r²SCAN+rVV10 predicts that a slab model of the antipolar orthorhombic Pbca Hf0.5Zr0.5O2 (010) surface (free-standing, 6 cation layers) (indexed on a 10.0 × 5.2 × 5.1 Å cell, Hf and Zr in alternate planes, with 2 × (O replaced by NH) on each face per 51 Å² cell) (remark: not checked against measurements; sensitive to the arrangement of H; the k-mesh can miss a band edge) has an EEA from the bulk CB edge on the high-vacuum-level side of the film of 3.41 eV and an electron affinity from the bulk CBM at the surface with the lower vacuum level of 3.25 eV.
r²SCAN+rVV10 gives a free-standing (-201) film of 6 cation layers cut from θ (C2/m) Al2O3 (indexed on a 11.8 × 2.9 × 5.6 Å cell, 2×1 cell, with 4 H2O taken up on each face per 41 Å² cell) (remark: not checked against measurements; some molecules are loosely bound and turn easily; sensitive to the arrangement of H; the k-mesh can miss a band edge) an E_vac − E_CBM(bulk) averaged over both faces of 1.39 eV.
r²SCAN+rVV10 predicts that a free-standing (011) film of 8 cation layers cut from polar orthorhombic (Pca21) ZrO2 (polar axis c, with 1 × (3 O replaced by 2 N) on each face per 38 Å² cell) (remark: not checked against measurements; the k-mesh can miss a band edge) has an electron affinity χ of the positively poled surface, referenced to the bulk conduction band minimum of 1.99 eV.
one-shot HSE06 on r²SCAN+rVV10 orbitals and geometries gives a freestanding (010) film of orthorhombic TiO2 (brookite, space group Pbca) with a thickness of 6 cation layers (indexed on a 9.2 × 5.4 × 5.1 Å cell, with 5 H2O taken up on each face per 47 Å² cell) (remark: not checked against measurements; some molecules are loosely bound and turn easily; sensitive to the arrangement of H; one-shot gaps come out too wide in this compound; the k-mesh can miss a band edge) an E_vac − E_CBM(bulk) averaged over both faces of 3.56 eV.
one-shot HSE06 on r²SCAN+rVV10 orbitals and geometries gives a free-standing 6-cation-layer (01-11) slab of hexagonal P-3m1 La2O3 (indexed on a 3.9 × 3.9 × 6.1 Å cell, at +2% biaxial strain, bare) (remark: not checked against measurements; the k-mesh can miss a band edge) an E_vac − E_CBM(bulk) averaged over both faces of 0.36 eV.
r²SCAN+rVV10 gives an unsupported 6-cation-layer slab model of the rutile (P42/mnm) GeO2 (101) surface (2×1 cell, with 2 × (O replaced by NH) on each face per 46 Å² cell) (remark: not checked against measurements; sensitive to the arrangement of H; the k-mesh can miss a band edge) an E_vac − E_CBM(bulk) averaged over both faces of 4.86 eV.
r²SCAN+rVV10 gives a free-standing (100) film of 6 cation layers cut from polar orthorhombic (Pca21) HfO2 (polar axis c, with 1 × (3 O replaced by 2 N) on each face per 25 Å² cell) (remark: not checked against measurements; the k-mesh can miss a band edge) an E_vac − E_CBM(bulk) averaged over both faces of 3.25 eV.
one-shot HSE06 on r²SCAN+rVV10 orbitals and geometries predicts that a freestanding (100)-oriented cubic fluorite CeO2 (Fm-3m) film 6 cation layers thick (with 1 HF taken up on each face per 29 Å² cell) (remark: not checked against measurements; sensitive to the arrangement of H; one-shot gaps come out too wide in this compound; the k-mesh can miss a band edge) has an electron affinity referenced to the mean vacuum level of the two surfaces of 3.68 eV and a calculated band gap Eg (counting any surface states) of 4.43 eV.
one-shot HSE06 on r²SCAN+rVV10 orbitals and geometries gives a free-standing (101)-oriented anatase TiO2 film (I41/amd, 6 cation layers thick) (2×1 cell, bare, doped with 1 Al for Ti and 1 F for O per 39 Å² cell, dopants in the middle layers) (remark: not checked against measurements; one-shot gaps come out too wide in this compound; the k-mesh can miss a band edge) an electron affinity Eea of the termination with the higher vacuum energy of 4.26 eV, a depth of the conduction band minimum below the lower of the two surface vacuum levels of 4.16 eV and a calculated band gap Eg (counting any surface states) of 4.19 eV.